DFT results

Within HSE06 hybrid DFT, a Ga atom (bonded to 4 N at 1.89 to 1.92 Å; 1.9 Å from the defect's centre; 1.5 Å into the GaN from the interface at the N face (000-1) of GaN) at an N dangling bond (backed by three Ga) (charge 0; spin moment 1 μB; 1.1 Å into the GaN from the interface at the N face (000-1) of GaN) in a stack of GaN/SiO$_2$ heterostructure formed on the polar surfaces of GaN (remark: one small model of the interface) is found to have a gallium partial atomic charge (IAO scheme, ground state) of 0.86 e.
Within HSE06 hybrid DFT, a Ga atom (bonded to 3 O at 1.86 to 1.91 Å and 1 N at 1.87 Å; bonded to the added N; 2.6 Å into the amorphous InGaZnO4 from the interface) at an O vacancy with added N (charge -1; 1.3 Å into the amorphous InGaZnO4 from the interface) in a stack of amorphous SiO2 on amorphous InGaZnO4 (remark: one small model of the interface) is found to have a gallium partial atomic charge (IAO scheme, ground state) of 0.97 e.